First-principles data

Ti2NbAl (P4/mmm), on the lattice of Ti2MoAl; HSE12s; density of states within about 0.2 eV of the Fermi level: 0.776 states/eV per atom; mean Fermi velocity: 4.659 10⁵ m/s
LiCu2Au (I-4m2), in the unit cell of AuCu2Mg; HSE06; density of states within about 0.2 eV of the Fermi level: 0.247 states/eV per atom; mean Fermi velocity: 11.24 10⁵ m/s
IrReMoGe (F-43m), in the unit cell of MoMnIrGe; PBEsol; density of states within about 0.2 eV of the Fermi level: 0.938 states/eV per atom; mean Fermi velocity: 2.982 10⁵ m/s; shear modulus (Hill average): 25.65 GPa; Young's modulus (Hill average): 75.24 GPa; elastic constant C11: 386.4 GPa; elastic constant C12: 369.3 GPa
Al5Ti4Pt (P4/m), uniaxially strained by -1.2% along [001]; PBEsol; density of states within about 0.2 eV of the Fermi level: 0.618 states/eV per atom; energy relative to the unstrained cell: 0.581 meV/atom; uniaxial stress, positive in tension: -0.796 GPa
WTa2Ge2 (P4/mbm); LDA; density of states within about 0.2 eV of the Fermi level: 0.538 states/eV per atom
CrHf2 (C2/m); r2SCAN; density of states within about 0.2 eV of the Fermi level: 0.744 states/eV per atom
Sb4GaN4As (I-4m2), in the unit cell of In4GaN4As; vdW-DF-cx (remark: doubtful); density of states within about 0.2 eV of the Fermi level: 0.396 states/eV per atom
MnTa2S2Se4 (P3m1); PBEsol; density of states within about 0.2 eV of the Fermi level: 0.756 states/eV per atom; spin polarisation near the Fermi level: -16.04 %; largest spin moment on one atom: 2.880 μB